First-principles data

Fe₃NiB₂ (Cmcm) (+2% biaxial (001) strain at constant perpendicular cell length) was studied in DFT-LDA, where its magnetization M equals 1.10 μB per atom.

Within LDA+U, CoCl₂ (P-3m1) is found to have a magnetization M of 1.00 μB per atom.

VTaSe₄ (P-6m2) (FM) was studied in vdW-DF-cx, where its magnetization M equals 0.14 μB per atom.

YFeO₃ (P6₃/mmc) was studied in r2SCAN meta-GGA (remark: not the ground state), where its magnetization M equals 1.00 μB per atom.

Rb₂KMnF₅ (P4/mbm) was studied in r2SCAN meta-GGA, where its magnetization M equals 0.56 μB per atom.

Within PBE+D3(BJ), VCl₃ (R-3) (under 6 GPa pressure) is found to have a magnetization M of 0.50 μB per atom.

Within DFT (PBEsol), spinel MnTi₂O₄ (+0.5% [110] uniaxial strain) is found to have a magnetization M of 0.53 μB per atom.

Within rSCAN, Mn₃Ag₂Al₅ (P4/mmm) is found to have a magnetization M of 0.77 μB per atom.

Within DFT (PBE), BiSbCr₂O₆ (R3) is found to have a magnetization M of 0.60 μB per atom.

Within PBE+D3(BJ), WMo₂ReSe₈ (P-6m2) ((0001)-plane biaxial strain: -1%) is found to have a magnetization M of 0.00 μB per atom.

Within DFT (PBEsol), a sheet of VSeTe is found to have a magnetization M of 0.30 μB per atom.

Within r2SCAN meta-GGA, VNbMo2O10 (P4mm) (+1.2% shear strain between [001] and [100]) is found to have a magnetization M of 0.01 μB per atom.

Within DFT (PBE), Sc₂Ni₂N₃Cl₃ (P-6m2) is found to have a magnetization M of 0.24 μB per atom.

CrMnV2O7 (C2) was studied in HSE06 hybrid DFT, where its magnetization M equals 0.82 μB per atom.

Li₂MnCl₄ (Cmmm) (fixed Li₂CoCl₄ cell) was studied in DFT (PBEsol), where its magnetization M equals 0.71 μB per atom.

Zr₃VN₄ (Pm-3m) ((001)-plane biaxial strain: +1%) was studied in PW91, where its magnetization M equals 0.00 μB per atom.

Within DFT-LDA, Cs₄GaVAs₄ (I222) ((010)-plane biaxial strain: -2.4%) is found to have a magnetization M of 0.00 μB per atom.

Within PBEsol+D3(BJ), CuHgCl₄ (P-4m2) is found to have a magnetization M of 0.16 μB per atom.

Pd₂Ni₃ (C2/m) (FM) was studied in revPBE, where its magnetization M equals 0.56 μB per atom.

Within AM05, Ti4Co7Al6 (Im-3m) is found to have a magnetization M of 0.11 μB per atom.

Within rSCAN, a two-dimensional crystal of Fe₂AsI is found to have a magnetization M of 1.41 μB per atom.

Within r2SCAN meta-GGA, FeMn₂O₄ (Imm2) is found to have a magnetization M of 0.14 μB per atom. Measurements on FeMn2O4 (spinel) find a saturation moment per atom of 0.221 μB.

Within WC+U, MnSbS2Br (C2/m) (spins alternating (001) planes) is found to have a magnetization M of 0.00 μB per atom.

Within DFT (PBEsol), MnSbO₃ (R3m) ((0001)-plane biaxial strain: -1%) is found to have a magnetization M of 0.80 μB per atom.